Simulation summary

Calculations on holes in PdSO3 in P21/m with HSE06 + SOC yield a thermoelectric power at 300 K and a carrier density of 1e+18 cm⁻³ of 597 μV K⁻¹, a thermoelectric power at 300 K and a carrier density of 1e+19 cm⁻³ of 400 μV K⁻¹, a thermoelectric power at 300 K and a carrier density of 1e+20 cm⁻³ of 210 μV K⁻¹ and a thermoelectric power at 300 K and a carrier density of 1e+21 cm⁻³ of 70 μV K⁻¹.
Calculations on substitutional Al on the Sn site in Ruddlesden-Popper distrontium stannate in I4/mmm, #139 (Δμ at the growth limit of lowest defect ΔHf) with r2SCAN with HSE06 band edges (remark: further charges may be stable) yield a ΔHf (EF = E_VBM + Eg/2) of 0.06 eV.
With r²SCAN, we obtain for Ag₂Cl₈RbRe in P1̄, #2 a magnetic ordering (Curie) temperature of 99 K, a magnetic transition temperature (MFA) of 127 K, a Weiss temperature θW of 127 K, a magnon bandwidth W of 53 meV, a magnon stiffness of 328 meV Å² and an exchange stiffness constant of 0.87 pJ/m.
With r²SCAN, we obtain for BaPt6Al12 in R-3m a Pt-site Vzz of -7.35 ×10²¹ V/m² and an EFG asymmetry parameter η at the Pt site of 0.29.